Task: estimate the r2SCAN+U result for MgTi2O4 (P1).
Answer: mean Bader basin volume (Mg) 5.0 Å³, mean Bader basin volume (Ti) 8.3 Å³ and mean Bader basin volume (O) 14.1 Å³